We ran DD-PBE0 on HSE06 geometries on the silicon–vacancy complex (SiC–VC) in cubic diamond (C) (charge -1, spin 1/2, about C2h symmetry, nucleus: C with 4 C at 1.54 to 1.56 Å, 2.49 Å from the atom with the most spin, mean of 4 alike) and found that its ¹³C Fermi contact term a is 5.95 MHz, its dipolar part of the ¹³C hyperfine interaction, (A∥ − A$_{iso}$)/2 is 1.56 MHz and its atomic spin population (Voronoi partitioning) is 0.011 electrons.
When the beryllium–oxygen complex (Be$_{\mathrm{Si}}$–O$_{\mathrm{i}}$) in 4H-CSi (4H polytype, charge -1, spin 1/2, on the quasi-cubic site of Si, about Cs symmetry, nucleus: C with 1 O at 1.36 Å and 2 Si at 1.81 Å, with the most spin) is calculated with DD-PBE0 on HSE06 geometries, the ¹³C Fermi contact term a is 67.4 MHz, the dipolar part of the ¹³C hyperfine interaction, (A∥ − A$_{iso}$)/2 is 66.2 MHz and the atomic spin population (Voronoi partitioning) is 0.659 electrons.
We ran PBEsol on HSE06 geometries on the carbon–carbon complex (CO–CO) in ferroelectric orthorhombic HfO$_{2}$ (charge +1, spin 1/2, on the O site with 4 Hf at a mean 2.18 Å and the O site with 4 Hf at a mean 2.18 Å, about C1 symmetry, nucleus: C with 1 C at 1.31 Å and 4 Hf at 2.23 to 2.58 Å, part of the defect and with the most spin) (remark: the electron may be partly the host's own) and found that its ¹³C Fermi contact term a is 4.12 MHz, its dipolar part of the ¹³C hyperfine interaction, (A∥ − A$_{iso}$)/2 is 24.5 MHz and its atomic spin population (Voronoi partitioning) is 0.273 electrons.